{"compound": "W2Ga5", "space_group": "P4/mbm", "system": "(100) surface, 4.5 Å film", "method": "DFT (PBEsol)", "work function [eV]": 4.4}